DFT results

According to AM05, Fe (iron) in #225 (noncollinear tetrahedral spin configuration) has a net spin moment of 0.00 μ_B/atom. Experiment gives Fe (bcc, Im-3m) a saturation moment per atom of 2.219 μB (extrapolated to 0 K).

According to LAK, gold indium sulfide (AuInS2) in #84 (remark: doubtful) has a harmonic mean of the directional hole effective masses of 1.576 m0.

At the vdW-DF3-opt1 level, lanthanum manganese ruthenium phosphide (LaMnRuP2) in #5 (remark: doubtful: it includes the strain energy of another functional's geometry) shows a total energy with respect to the I-4m2-ordered phase of -20.77 meV/atom.

According to PBEsol, YUBi2 intermetallic in #123 has an average volume per atom of 30.3 Å³/atom.

At the RPA@r2SCAN level, RuPdSi in P4/nmm shows an E_form of -0.26 eV/atom.

At the MS2 level, FeIr3 intermetallic in #221 (remark: doubtful: the cell isn't fully relaxed) shows a density of states within about 0.2 eV of the Fermi energy of 1.027 states/eV per atom, a mean carrier speed at the Fermi energy of 3.685 10⁵ m/s, a spin polarization near the Fermi level of 37.80 % and a maximum local spin moment of 2.884 μB.

At the r2SCAN+rVV10 level, barium strontium thallium telluride (BaSrTl4Te4) in #10 shows a mean distance d_avg of the 6 nearest atoms from the Te site of 3.322 Å.

According to HISS, FeBr3 in R-3 (at 1 GPa) has a theoretical E_gap of 2.99 eV.